DFT results

HSE predicts that a two-dimensional structure of CrBi₂S₂Te₂ (remark: doubtful: this k-mesh is coarse for a metal) has an electron work function of 4.1 eV.
DFT-LDA predicts that a two-dimensional structure of Ta₂Nb₂OSe₇ (remark: doubtful) has an electron work function of 5.0 eV.
PBE+D3(BJ) predicts that a two-dimensional structure of Ge (germanium) has an electron work function of 4.7 eV.
PW91 predicts that a two-dimensional structure of NbMoS₄ (+1.5% uniaxial strain in its plane, at right angles to a shortest lattice vector, other dimensions held) has an electron work function of 6.1 eV.
PBE+D3(BJ) predicts that a two-dimensional structure of In₆GeSSe₄ (remark: doubtful) has an electron work function of 4.4 eV.
RPBE gives a two-dimensional structure of TiMo₂S₆ an electron work function of 5.7 eV.
GGA-PBE gives a two-dimensional structure of WSSe (remark: doubtful) an electron work function of 4.9 eV.
DFT-LDA predicts that a two-dimensional structure of TiVSe₂Te₂ (-2% biaxial strain in its plane) (remark: doubtful) has an electron work function of 4.7 eV.